Task: estimate the rev-vdW-DF2 result for an ordered monolayer of the alkyne C8H6 (R-C≡CH → RCC* + ½ H2, R = phenyl) on pristine (0001) facet of Ru (4.54 molecules per nm², 2 per cell).
Answer: mean number of surface anchoring bonds 6 per molecule and bond length ⟨r(C_mol–Ru_surf)⟩ 2.17 Å